Computed values

r²SCAN run on Mg4Ni2PdCu (space group C2/m) finished: mean bond length at the Ni site for 8-fold coordination = 2.668 Å
r²SCAN run on Pd3NiTi2Si2Ge2 (space group C2) finished: mean bond length at the Ni site for 8-fold coordination = 2.527 Å, mean bond length at the Pd site for 8-fold coordination = 2.582 Å